According to ωB97X-D3(BJ), gaseous GeH3(NCO)⁻ (doublet, anion of: (isocyanato)germane) has a maximum H-Ge-N angle of 160 °.